{"formula": "AgCuIn", "sg": "No. 107", "xc": "r²SCAN", "formation energy [eV per atom]": 0.0}